First-principles data

Compound  Symmetry  Case  Method  Remark  Result
Mn6Ga5  P63/mmc  neutral H interstitial, 44-atom cell  r2SCAN+rVV10  -  DOS near E_F (about ±0.4 eV) 0.570 states/eV per atom; spin polarization near the Fermi level -42.56 %; cell spin magnetic moment 81.64 μB; maximum site-projected spin moment 3.649 μB
Ta-Nb-Co compound Ta3NbCo8  P-4m2, no. 115  molybdenum-for-tantalum substitution (Mo_Ta) (next to 12 Co and 4 Ta), site fraction 1/6  LDA  -  DOS near E_F (about ±0.4 eV) 1.610 states/eV per atom; cell spin magnetic moment 0.095 μB; maximum site-projected spin moment 0.008 μB
Hf3Zr3CoSb2  P-62m  Sc substituting for Hf, 16.7% Sc  WC  -  DOS near E_F (about ±0.4 eV) 0.900 states/eV per atom
hafnium zirconium tantalum nitride (Hf3Zr2TaN6)  P3m1, no. 156  carbon-for-nitrogen substitution (C_N) (site 5 of 6), site fraction 1/24  vdW-DF3-opt2  -  DOS near E_F (about ±0.4 eV) 0.279 states/eV per atom
strontium molybdenum nickel phosphide (SrMoNiP2)  I-4m2, no. 119  neutral molybdenum antisite on the nickel site (Mo_Ni), supercell of 25 atoms  HSE  -  DOS near E_F (about ±0.4 eV) 0.373 states/eV per atom
magnesium iron oxide (Mg3FeO4)  Pm-3m, no. 221  -  LAK  -  DOS near E_F (about ±0.4 eV) 0.321 states/eV per atom; spin polarization near the Fermi level -100 %; maximum site-projected spin moment 3.672 μB
PdZn7  Fm-3m  Co substituting for Pd, 1 in 4  optB88-vdW  doubtful  DOS near E_F (about ±0.4 eV) 0.269 states/eV per atom
Br1 Mo3 S3  R-3, no. 148  -  r²SCAN  -  DOS near E_F (about ±0.4 eV) 0.567 states/eV per atom
Ti-W-Mo-Al compound TiW2Mo4Al  R-3m, no. 166  neutral vacancy on the titanium sublattice (V_Ti), supercell of 32 atoms  HSE  -  DOS near E_F (about ±0.4 eV) 0.682 states/eV per atom
Pd6SnBi2  Cm  Al substituting for Sn, 1 in 4  optB88-vdW  -  DOS near E_F (about ±0.4 eV) 0.410 states/eV per atom
Mo-Co-Ag compound Mo6CoAg  Pm-3, no. 200  platinum-for-silver substitution (Pt_Ag), site fraction 1/4  GGA-PBEsol  -  DOS near E_F (about ±0.4 eV) 1.043 states/eV per atom; spin polarization near the Fermi level -11.46 %; maximum site-projected spin moment 0.831 μB
Rh-Ni-In compound Rh5NiIn6  P2/m, no. 10  -  GGA-PBEsol  -  DOS near E_F (about ±0.4 eV) 0.427 states/eV per atom
Nb-Mo compound Nb3Mo4  R-3, no. 148  tantalum-for-niobium substitution (Ta_Nb), site fraction 1/12  r²SCAN  -  DOS near E_F (about ±0.4 eV) 0.597 states/eV per atom
Pd2Te3  R-3  -  GGA-PBEsol  -  DOS near E_F (about ±0.4 eV) 0.493 states/eV per atom
Nb-Rh-Ni compound NbRhNi4  F-43m, no. 216  -  LDA  -  DOS near E_F (about ±0.4 eV) 1.224 states/eV per atom
Zr2V3Ir  P63/mmc  -  r2SCAN+D3(BJ)  -  DOS near E_F (about ±0.4 eV) 0.935 states/eV per atom
zirconium tantalum tungsten carbide (Zr3Ta2WC6)  P1, no. 1  neutral interstitial carbon (C_i), supercell of 36 atoms  HSE03  -  DOS near E_F (about ±0.4 eV) 0.241 states/eV per atom
Mg-Sc-Au compound MgSc2Au  P4/mmm, no. 123  neutral magnesium antisite on the gold site (Mg_Au), supercell of 32 atoms  TM  -  DOS near E_F (about ±0.4 eV) 0.756 states/eV per atom
Ir3Ni  P4/mmm  Pd substituting for Ni, 1 in 8  GGA-PBEsol  -  DOS near E_F (about ±0.4 eV) 1.155 states/eV per atom
lanthanum nickel nitride (La2NiN2)  I4/mmm, no. 139  -  HSEsol  -  DOS near E_F (about ±0.4 eV) 0.175 states/eV per atom
palladium chromium telluride (PdCr2Te4)  I41/amd, no. 141  titanium-for-chromium substitution (Ti_Cr), site fraction 1/8  r²SCAN  -  DOS near E_F (about ±0.4 eV) 0.496 states/eV per atom; spin polarization near the Fermi level -0.91 %; cell spin magnetic moment 19.56 μB; maximum site-projected spin moment 3.263 μB
La-Au-Al compound La3Au8Al3  P-1, no. 2  neutral vacancy on the gold sublattice (V_Au) (site 1 of 4), supercell of 28 atoms  GGA-PBEsol  -  DOS near E_F (about ±0.4 eV) 0.544 states/eV per atom
Cu6NbWTe8  P-4m2  neutral Te-on-Cu antisite (site 2 of 3), 32-atom cell  r²SCAN  -  DOS near E_F (about ±0.4 eV) 0.345 states/eV per atom
platinum palladium telluride (Pt2PdTe6)  P-31m, no. 162  -  LDA  -  DOS near E_F (about ±0.4 eV) 0.401 states/eV per atom
Ta2CrSe4Te2  P3m1  -  GGA-PBEsol  not the ground state; doubtful  DOS near E_F (about ±0.4 eV) 0.642 states/eV per atom
zirconium titanium silicide (Zr2Ti3Si4)  P21/c, no. 14  germanium-for-silicon substitution (Ge_Si) (next to 1 Si, 5 Ti and 3 Zr), site fraction 1/16  HSE  -  DOS near E_F (about ±0.4 eV) 0.457 states/eV per atom
Al  I4/mmm  -  LDA  doubtful  DOS near E_F (about ±0.4 eV) 0.379 states/eV per atom
Zr-Fe-Ir compound Zr3Fe2Ir  P4/mmm, no. 123  -  HSEsol  -  DOS near E_F (about ±0.4 eV) 0.505 states/eV per atom; spin polarization near the Fermi level -10.74 %; maximum site-projected spin moment 2.623 μB
Y-Ni-Ga compound YNi4Ga6  P-6m2, no. 187  neutral nickel antisite on the gallium site (Ni_Ga) (12-fold site), supercell of 33 atoms  r²SCAN  -  DOS near E_F (about ±0.4 eV) 0.416 states/eV per atom
La-Rh-Zn compound La2Rh3Zn  R-3m, no. 166  copper-for-zinc substitution (Cu_Zn), site fraction 1/4  optB88-vdW  -  DOS near E_F (about ±0.4 eV) 0.499 states/eV per atom
palladium silver antimonide (Pd6AgSb)  P4/mmm, no. 123  neutral vacancy on the silver sublattice (V_Ag), supercell of 32 atoms  HSE  -  DOS near E_F (about ±0.4 eV) 0.563 states/eV per atom
Ag-Al compound AgAl7  P4/mmm, no. 123  neutral vacancy on the aluminum sublattice (V_Al) (site 4 of 4), supercell of 32 atoms  r2SCAN+SOC  -  DOS near E_F (about ±0.4 eV) 0.364 states/eV per atom